* HfCo$_2$P$_2$ (space group P$\bar{3}$m1, no. 164), (11$\bar{2}$0)-oriented surface, slab thickness = 12.7 Å: HSE06 (remark: doubtful: it includes the strain energy of another functional's geometry) surface energy 2.05 J/m²
* Hf$_3$ZrCN$_2$ (space group R3m, no. 160), (11$\bar{2}$0)-oriented surface, slab thickness = 6.4 Å: MACE-MPA-0 (machine-learned potential) surface energy 2.19 J/m²
* HfPd$_2$P$_2$ (space group P$\bar{3}$m1, no. 164), (11$\bar{2}$0)-oriented surface, slab thickness = 5.8 Å: HSE06 (remark: doubtful: it includes the strain energy of another functional's geometry) surface energy 1.14 J/m²
* Au$_3$In$_2$Sb (space group Cmcm, no. 63), (010)-oriented surface, slab thickness = 7.4 Å: PBEsol surface energy 0.72 J/m²